First-principles data

A (101) surface slab of Ba-Mg compound BaMg (about 12 Å thick, with La for the outermost Ba) was studied in LDA (VWN), where its computed band gap equals 0.00 eV. The (010) face of Mn-Fe-Co compound Mn5FeCo6 [Cmmm, #65] (11.9 Å film) was studied in r2SCAN meta-GGA, where its surface energy γ equals 2.41 J/m2. Within DFT (PBEsol), a neutral Zr antisite on the Fe site in calcium zirconium iron silicide CaZrFe4Si4 [P4/mmm, #123] (40-atom cell, from the pure elements) is found to have an E_form of 1.74 eV. Within PET-OMAD-S (machine-learned potential), Y6Rh5Cu [Cmmm] (remark: without LO-TO splitting) is found to have a highest Γ-point phonon frequency of 203 cm-1. A Ni substitutional on Si in calcium iridium silicide Ca2Ir3Si [R-3m, #166] (1 in 4) was studied in HSE03+SOC, where its N(E) within ~0.4 eV of EF equals 0.551 states/eV per atom. A Se substitutional on S in P1 S1 Zr1 [C2/m, #12] (1 in 10) was studied in r2SCAN meta-GGA, where its a equals 6.086 angstrom, its b-axis lattice constant equals 12.43 angstrom, its unit-cell parameter c equals 3.581 angstrom, its mean distance between the dopant and its 4 nearest neighbours equals 2.694 angstrom and its ΔV/V (per-atom volumes) equals 0.707 %. Within DFT (PBEsol), Mn substituting for Sc in Rb2ScAgF6 [R-3] (1 in 4) is found to have a cell spin magnetic moment of 4 Bohr magnetons and a max. atomic spin moment ms of 3.362 Bohr magnetons. Substitutional Rh in copper (Cu) (1 in 27) was studied in DFT-LDA (remark: doubtful: it includes the strain energy of another functional's geometry), where its ΔE_sub equals 0.02 eV. A Ta substitutional on Ag in CuAl2-type AgIn2 (1 in 8) was studied in HSE06 hybrid DFT (remark: doubtful: it includes the strain energy of another functional's geometry), where its ΔE_sub equals 1.61 eV. A neutral Ge vacancy in Mg2FeRh4Ge [P4/mmm] (32-atom cell, from the pure elements) was studied in GAM (remark: doubtful: it includes the strain energy of another functional's geometry), where its E_form equals 4.72 eV. Within r2SCAN+rVV10, the indium rhenium selenide In6ReSe7 [P1, #1] (far pair) (remark: doubtful: the cell, or its vacuum, may be too small for this result) is found to have a pair interaction energy (negative = attractive) of -0.136 eV. A neutral Zr self-interstitial in ordered ZrBr2.5Cl0.5 [Amm2, #38] (32-atom cell, from the pure elements) was studied in DFT-LDA (remark: doubtful: it includes the strain energy of another functional's geometry), where its E_form equals 1.64 eV. Within DFT (PBEsol), a neutral Zn monovacancy (site 5 of 6) in Cd1 S3 Se1 Zn3 [P3m1, #156] (48-atom cell) (remark: doubtful: the moment doesn't fit the electron count, so bands are partly filled on this k-mesh) is found to have a cell spin magnetic moment of 0.750 Bohr magnetons and a max. atomic spin moment ms of 0.144 Bohr magnetons. The (11-20) face of Ru-Pt-Ag compound Ru2PtAg [R3m, #160] (8.1 Å film) was studied in r2SCAN meta-GGA, where its N(E) within ~0.2 eV of EF equals 1.020 states/eV per atom. A neutral Rh antisite on the Au site in Mg-Rh-Au compound Mg2RhAu4 [I4/mmm, #139] (28-atom cell, from the pure elements) was studied in DFT-LDA (remark: doubtful: it includes the strain energy of another functional's geometry), where its E_form equals 1.05 eV. triple perovskite barium cobalt tantalate was studied in r2SCAN+rVV10, where its max. atomic spin moment ms equals 2.669 Bohr magnetons.